First-principles data

We ran collision-limit rate theory on PBE0-D3(BJ)//ωB97X-D3(BJ) on the silylation channel of the gas-phase ScCl3 + SiHCl3 reaction leading to Sc(SiCl3)Cl2 + HCl (remark: not checked against measurements; no saddle was found, and the real rate may be far lower; a second search found a slower path, over a saddle) and found that its log10 of the upper-bound bimolecular rate constant in cm³/(molecule·s) at 100 °C (high-pressure limit) is -29.4, its log10 of the upper-bound bimolecular rate constant in cm³/(molecule·s) at 200 °C (high-pressure limit) is -25.3, its log10 of the upper-bound bimolecular rate constant in cm³/(molecule·s) at 300 °C (high-pressure limit) is -22.6 and its log10 of the upper-bound bimolecular rate constant in cm³/(molecule·s) at 400 °C (high-pressure limit) is -20.7.
When gas-phase ligand exchange between MoO2Cl2 and SiH(CH3)3 to form MoH(O)2Cl and SiCl(CH3)3 is calculated with transition-state theory with Eckart tunneling on r2SCAN-D4//ωB97X-D3(BJ) (remark: not checked against measurements), the base-10 logarithm of the limiting high-pressure rate constant k∞ in cm³ molecule⁻¹ s⁻¹ at 100 °C is -26.0, the base-10 logarithm of the limiting high-pressure rate constant k∞ in cm³ molecule⁻¹ s⁻¹ at 200 °C is -23.7, the base-10 logarithm of the limiting high-pressure rate constant k∞ in cm³ molecule⁻¹ s⁻¹ at 300 °C is -22.1 and the base-10 logarithm of the limiting high-pressure rate constant k∞ in cm³ molecule⁻¹ s⁻¹ at 400 °C is -21.0.